First-principles data

According to binary-encounter-Bethe (BEB) theory on Hartree-Fock orbitals with an ωB97M-V threshold, gaseous N2H4 (name: hydrazine) (remark: not checked against measurements) has a total electron-impact ionization cross section Q_ion(100 eV) of 5.25 Å², a total electron-impact ionization cross section Q_ion(200 eV) of 4.29 Å², a total electron-impact ionization cross section Q_ion(500 eV) of 2.57 Å² and a total electron-impact ionization cross section Q_ion(1000 eV) of 1.57 Å². According to binary-encounter-Bethe (BEB) theory on Hartree-Fock orbitals with an ωB97M-V threshold, gaseous GeO (name: germanium monoxide) (remark: not checked against measurements) has a total electron-impact ionization cross section Q_ion(100 eV) of 4.60 Å², a total electron-impact ionization cross section Q_ion(200 eV) of 3.66 Å², a total electron-impact ionization cross section Q_ion(500 eV) of 2.16 Å² and a total electron-impact ionization cross section Q_ion(1000 eV) of 1.31 Å². At the binary-encounter-Bethe (BEB) theory on Hartree-Fock orbitals with an ωB97M-V threshold level, gaseous WOCl4(NHMe2) (name: tetrachloro(dimethylamine)oxotungsten) (remark: not checked against measurements; Hartree-Fock's electronic state may differ from DFT's) shows a total electron-impact ionization cross section Q_ion(100 eV) of 23.5 Å², a total electron-impact ionization cross section Q_ion(200 eV) of 18.9 Å², a total electron-impact ionization cross section Q_ion(500 eV) of 11.1 Å² and a total electron-impact ionization cross section Q_ion(1000 eV) of 6.77 Å². According to binary-encounter-Bethe (BEB) theory on Hartree-Fock orbitals with an ωB97M-V threshold, gaseous IrO3 (name: iridium trioxide) (remark: not checked against measurements; its ionization threshold is unsure; Hartree-Fock's electronic state may differ from DFT's) has a total electron-impact ionization cross section Q_ion(100 eV) of 7.80 Å², a total electron-impact ionization cross section Q_ion(200 eV) of 6.88 Å², a total electron-impact ionization cross section Q_ion(500 eV) of 4.40 Å² and a total electron-impact ionization cross section Q_ion(1000 eV) of 2.77 Å². According to binary-encounter-Bethe (BEB) theory on Hartree-Fock orbitals with an ωB97M-V threshold, gaseous TiMeCl3 (name: trichloro(methyl)titanium) (remark: not checked against measurements; Hartree-Fock's electronic state may differ from DFT's) has a total electron-impact ionization cross section Q_ion(100 eV) of 14.6 Å², a total electron-impact ionization cross section Q_ion(200 eV) of 11.5 Å², a total electron-impact ionization cross section Q_ion(500 eV) of 6.71 Å² and a total electron-impact ionization cross section Q_ion(1000 eV) of 4.05 Å². According to binary-encounter-Bethe (BEB) theory on Hartree-Fock orbitals with an ωB97M-V threshold, gaseous NHBr (name: bromohydridonitrogen) (remark: not checked against measurements) has a total electron-impact ionization cross section Q_ion(100 eV) of 5.63 Å², a total electron-impact ionization cross section Q_ion(200 eV) of 4.40 Å², a total electron-impact ionization cross section Q_ion(500 eV) of 2.55 Å² and a total electron-impact ionization cross section Q_ion(1000 eV) of 1.53 Å². At the binary-encounter-Bethe (BEB) theory on Hartree-Fock orbitals with an ωB97M-V threshold level, gaseous IrFCl3 (name: trichlorofluoroiridium) (remark: not checked against measurements; its ionization threshold is unsure; Hartree-Fock's electronic state may differ from DFT's) shows a total electron-impact ionization cross section Q_ion(100 eV) of 13.2 Å², a total electron-impact ionization cross section Q_ion(200 eV) of 10.8 Å², a total electron-impact ionization cross section Q_ion(500 eV) of 6.54 Å² and a total electron-impact ionization cross section Q_ion(1000 eV) of 4.01 Å². At the binary-encounter-Bethe (BEB) theory on Hartree-Fock orbitals with an ωB97M-V threshold level, gaseous RuO3 (name: ruthenium trioxide) (remark: not checked against measurements; Hartree-Fock's electronic state may differ from DFT's) shows a total electron-impact ionization cross section Q_ion(100 eV) of 7.37 Å², a total electron-impact ionization cross section Q_ion(200 eV) of 6.55 Å², a total electron-impact ionization cross section Q_ion(500 eV) of 4.22 Å² and a total electron-impact ionization cross section Q_ion(1000 eV) of 2.66 Å². At the binary-encounter-Bethe (BEB) theory on Hartree-Fock orbitals with an ωB97M-V threshold level, gaseous InBr3(OMe2) (name: tribromo(dimethyl ether)indium) (remark: not checked against measurements) shows a total electron-impact ionization cross section Q_ion(100 eV) of 21.2 Å², a total electron-impact ionization cross section Q_ion(200 eV) of 16.7 Å², a total electron-impact ionization cross section Q_ion(500 eV) of 9.79 Å² and a total electron-impact ionization cross section Q_ion(1000 eV) of 5.95 Å². At the binary-encounter-Bethe (BEB) theory on Hartree-Fock orbitals with an ωB97M-V threshold level, gaseous Zr(CF3)Cl3 (name: trichloro(trifluoromethyl)zirconium) (remark: not checked against measurements; Hartree-Fock's electronic state may differ from DFT's) shows a total electron-impact ionization cross section Q_ion(100 eV) of 15.7 Å², a total electron-impact ionization cross section Q_ion(200 eV) of 13.2 Å², a total electron-impact ionization cross section Q_ion(500 eV) of 8.10 Å² and a total electron-impact ionization cross section Q_ion(1000 eV) of 5.01 Å². According to binary-encounter-Bethe (BEB) theory on Hartree-Fock orbitals with an ωB97M-V threshold, gaseous GeF2Cl (name: chlorodifluorogermyl radical) (remark: not checked against measurements) has a total electron-impact ionization cross section Q_ion(100 eV) of 7.17 Å², a total electron-impact ionization cross section Q_ion(200 eV) of 6.07 Å², a total electron-impact ionization cross section Q_ion(500 eV) of 3.76 Å² and a total electron-impact ionization cross section Q_ion(1000 eV) of 2.33 Å². According to binary-encounter-Bethe (BEB) theory on Hartree-Fock orbitals with an ωB97M-V threshold, gaseous ZnF(OH) (name: fluoro(hydroxo)zinc) (remark: not checked against measurements) has a total electron-impact ionization cross section Q_ion(100 eV) of 5.40 Å², a total electron-impact ionization cross section Q_ion(200 eV) of 5.05 Å², a total electron-impact ionization cross section Q_ion(500 eV) of 3.50 Å² and a total electron-impact ionization cross section Q_ion(1000 eV) of 2.30 Å². According to binary-encounter-Bethe (BEB) theory on Hartree-Fock orbitals with an ωB97M-V threshold, gaseous BMe2Br (name: bromodimethylborane) (remark: not checked against measurements) has a total electron-impact ionization cross section Q_ion(100 eV) of 11.0 Å², a total electron-impact ionization cross section Q_ion(200 eV) of 8.52 Å², a total electron-impact ionization cross section Q_ion(500 eV) of 4.88 Å² and a total electron-impact ionization cross section Q_ion(1000 eV) of 2.93 Å². At the binary-encounter-Bethe (BEB) theory on Hartree-Fock orbitals with an ωB97M-V threshold level, gaseous ScFCl2 (name: dichlorofluoroscandium) (remark: not checked against measurements; Hartree-Fock's electronic state may differ from DFT's) shows a total electron-impact ionization cross section Q_ion(100 eV) of 9.73 Å², a total electron-impact ionization cross section Q_ion(200 eV) of 7.89 Å², a total electron-impact ionization cross section Q_ion(500 eV) of 4.73 Å² and a total electron-impact ionization cross section Q_ion(1000 eV) of 2.90 Å². At the binary-encounter-Bethe (BEB) theory on Hartree-Fock orbitals with an ωB97M-V threshold level, gaseous ZnCl(hfac) (name: chloro(hexafluoroacetylacetonato)zinc) (remark: not checked against measurements) shows a total electron-impact ionization cross section Q_ion(100 eV) of 19.4 Å², a total electron-impact ionization cross section Q_ion(200 eV) of 17.6 Å², a total electron-impact ionization cross section Q_ion(500 eV) of 11.7 Å² and a total electron-impact ionization cross section Q_ion(1000 eV) of 7.49 Å². At the binary-encounter-Bethe (BEB) theory on Hartree-Fock orbitals with an ωB97M-V threshold level, gaseous Cd(OH)2 (name: dihydroxocadmium) (remark: not checked against measurements) shows a total electron-impact ionization cross section Q_ion(100 eV) of 7.99 Å², a total electron-impact ionization cross section Q_ion(200 eV) of 6.99 Å², a total electron-impact ionization cross section Q_ion(500 eV) of 4.48 Å² and a total electron-impact ionization cross section Q_ion(1000 eV) of 2.82 Å². At the binary-encounter-Bethe (BEB) theory on Hartree-Fock orbitals with an ωB97M-V threshold level, gaseous c-C5H10 (name: cyclopentane) (remark: not checked against measurements) shows a total electron-impact ionization cross section Q_ion(100 eV) of 12.5 Å², a total electron-impact ionization cross section Q_ion(200 eV) of 9.92 Å², a total electron-impact ionization cross section Q_ion(500 eV) of 5.80 Å² and a total electron-impact ionization cross section Q_ion(1000 eV) of 3.51 Å². At the binary-encounter-Bethe (BEB) theory on Hartree-Fock orbitals with an ωB97M-V threshold level, gaseous GeH3(OMe) (name: methoxygermane) (remark: not checked against measurements) shows a total electron-impact ionization cross section Q_ion(100 eV) of 8.38 Å², a total electron-impact ionization cross section Q_ion(200 eV) of 6.65 Å², a total electron-impact ionization cross section Q_ion(500 eV) of 3.90 Å² and a total electron-impact ionization cross section Q_ion(1000 eV) of 2.36 Å². At the binary-encounter-Bethe (BEB) theory on Hartree-Fock orbitals with an ωB97M-V threshold level, gaseous ReO2F2 (name: difluorodioxorhenium) (remark: not checked against measurements; its ionization threshold is unsure; Hartree-Fock's electronic state may differ from DFT's) shows a total electron-impact ionization cross section Q_ion(100 eV) of 7.67 Å², a total electron-impact ionization cross section Q_ion(200 eV) of 7.05 Å², a total electron-impact ionization cross section Q_ion(500 eV) of 4.65 Å² and a total electron-impact ionization cross section Q_ion(1000 eV) of 2.96 Å².